DFT results

| Compound | Symmetry | System | Theory | Remark | Hole effective mass (harmonic mean over directions) [m_0] |
|---|---|---|---|---|---|
| ordered Hf0.5Zr0.5O2 | Pc, No. 7 | under an applied pressure of 5 GPa | GGA-PBEsol | doubtful | 2.095 |
| Ge2 O6 Sn1 Zr1 | R3m, No. 160 | - | LAK | - | 2.170 |